Calculated properties

Calculations on triclinic Ag7 Cu1 Ga7 Mn1 O8 S8 [P1] with HSE06 yield a calculated least direct gap of 0.87 eV.